Simulation summary

According to HSE06+D3(BJ), C10H22MgN4O16P4 (space group P-1) (under 2 GPa pressure) has a theoretical smallest direct gap of 5.680 eV and a hole mass (harmonic mean over directions) of 6.677 m_e. According to HSE06, Ti3Al (space group Pm-3n) (keeping the V3Al lattice) has a density of states within about 0.2 eV of the Fermi level of 0.819 states/eV per atom. According to MACE-MPA-0 (machine-learned potential), CeRuBiO (space group P4/nmm) (remark: without LO-TO splitting) has a highest zone-center phonon frequency of 319 cm-1. At the HSE06+BSE level, C6H4F4Br2As2 (space group P-1) shows a binding energy of the lowest direct exciton of 1.135 eV.